Calculations on MoO(PO4) (space group Cc) with r2SCAN+U yield a largest atomic moment of 0.43 μB, a magnetisation of 0.00 T and a lead of parallel spins over the best other order of -6 meV per magnetic atom.
Calculations on Sc₃Mg₂Zr (space group P4/mmm) with r2SCAN+rVV10, from the optical spectrum yield a plasma energy of the free electrons of 3.26 eV.
Calculations on Ir₂HfSi (space group Cmcm) with phonons alone in r2SCAN, at 300 K yield a mean free path of electrons at 300 K in r2SCAN of 3.4 nm.
With HSE06, we obtain for In4SnO8 (space group C2/m) a volume of 14 Å³ per atom.
With r2SCAN with independent particles and HSE06's gap, we obtain for Y₂Ti₂O₅S₂ (space group I4/mmm) a spread of the onset of absorption between polarisations of 0.03 eV, an electronic permittivity by independent particles of 5.65, a limiting solar efficiency of a film 500 nm thick of 5.6 % and an absorption coefficient at 589 nm of 0.03 per μm.
With r2SCAN, we obtain for Sr₅Ir₆O₁₈ (space group Im-3) a density of 7.77 g/cm³, an energy above competing phases of 148 meV/atom, a cohesive energy of 5.13 eV/atom and a states at Fermi level of 0.46 per eV per atom.
With r2SCANh, we obtain for KLuO2 (space group R-3m) an electronic permittivity of 3.29, a lowest optical vibration at Γ of 105 cm⁻¹ and a highest vibration at Γ, with the longitudinal shift of 532 cm⁻¹.
Calculations on the Gd₂SiO₅(20-1) surface (space group C2/c) with r2SCAN yield an ionization energy of 6.3 eV.